At the a dielectric-dependent hybrid with spin–orbit coupling level, NaSbO$_3$/Ca$_{0.5}$Pb$_{0.5}$SnO$_3$, pseudomorphic on SrTiO$_3$(001) (remark: this method failed a lab check: barrier for electrons) shows a conduction band discontinuity ΔE$_c$ (positive if higher in Ca$_{0.5}$Pb$_{0.5}$SnO$_3$) of 1.83 eV. At the r2SCAN+rVV10 with HSE06 band edges level, an Al$_2$O$_3$ (11$\bar{2}$3) (R$\bar{3}$c)/RbNdO$_2$ (10$\bar{1}$4) (R$\bar{3}$m) stack (remark: 4f levels left out) shows a valence band discontinuity ΔE$_v$ (positive if higher in Al$_2$O$_3$) of -0.677 eV and a conduction band discontinuity ΔE$_c$ (positive if higher in Al$_2$O$_3$) of 2.73 eV. At the r2SCAN+rVV10 level, Nb (100) (Im$\bar{3}$m) on top of CaO (100) (Fm$\bar{3}$m) (remark: this method failed a lab check: work of separation) shows an interfacial work of separation of 2.30 J m⁻². At the r2SCAN+rVV10 level, SrS (100) (Fm$\bar{3}$m) on top of GeTe (100) (Fm$\bar{3}$m) shows an interfacial work of separation of 0.589 J m⁻², a closest atomic contact across the interface of 3.08 angstrom and an interface dipole barrier of -1.32 eV.